* potassium copper zinc fluoride K3CuZn2F9 in C2/m: HSE06 hybrid DFT calculated least direct gap 4.01 eV